Calculated properties

CoRhPt4 in Cmme, 2 + 2 superlattice; DFT (PBEsol); formation enthalpy -0.05 eV atom⁻¹
Nb2Co3Ru in R-3m, No. 166; DFT (PBEsol); mass per unit volume 9.914 g/cc; average nearest-neighbor distance 2.517 Å; length of lattice vector a 4.740 Å; lattice constant c 11.97 Å; Nb–neighbour distance averaged over the 16 closest atoms 2.840 Å
K2BiSbS2Te2 in Pm, 3 + 3 superlattice; DFT (PBEsol); mass per unit volume 4.969 g/cc; average nearest-neighbor distance 2.925 Å; length of lattice vector a 8.083 Å; b 4.273 Å; lattice constant c 21.17 Å; angle β between the conventional lattice vectors a and c 93.09 deg
TiPtCuAu in I-4m2, No. 119; DFT-LDA; calculated band-gap energy 0.00 eV
FeCoPt6 in Fm-3m, 1 + 1 superlattice; MVS; N(E) within ~0.4 eV of E_F 0.872 states/eV per atom; spin polarization near the Fermi level -60.71 %; largest local spin magnetic moment μ_spin 3.449 Bohr magnetons
Hf2Zr2MnFe3 in P4/mmm, No. 123, 4 + 4 superlattice; BEEF-vdW; net magnetic moment μ 0.00 μB per atom
rutile GeO2 in P42/mnm; r2SCAN meta-GGA (remark: doubtful: two programs disagree under PBEsol); compression modulus 255 GPa; vs experiment: bulk modulus 258 GPa (argutite, isothermal)
Ta3Nb3Te2 in R32, No. 155, 1 + 1 superlattice; r2SCAN meta-GGA; N(E) within ~0.4 eV of E_F 0.487 states/eV per atom
Hf2Ti3Rh in R-3m, No. 166; SevenNet-0 (machine-learned potential); compression modulus 132 GPa
Sr2SbBr in R-3m, No. 166; DFT (PBEsol); calculated band-gap energy 0.93 eV
Hf2Sn in I4/mcm, No. 140; LAK; power reflection coefficient at 589 nm 44.52 %; n at 589 nm 3.433; k (589 nm) 2.258; n at 193 nm 2.584; k (193 nm) 2.405
Sc4RuCuAgGa in R3m, No. 160, 1 + 1 superlattice; r2SCAN meta-GGA; N(E) within ~0.4 eV of E_F 0.561 states/eV per atom
LiBaCaCuO4 in Pmm2, 2 + 2 superlattice; DFT (PBEsol) (remark: doubtful: the gap is so narrow that the bands may be inverted); hole eff. mass (directional harmonic avg.) 1.075 m0
ZrTiS4 in P2/m, No. 10; r2SCAN+D3(BJ); mean atomic volume 20.8 A^3/atom
Hf3Zr3CN in P312, No. 149, 2 + 2 superlattice; MS-B86bl (remark: doubtful: it includes the strain energy of another functional's geometry); formation enthalpy -0.67 eV atom⁻¹
InBiTeSe in R3m, No. 160, 1 + 1 superlattice; BLYP; polycrystalline shear wave velocity 1.431 km/s; θ_D from elastic constants 142.4 K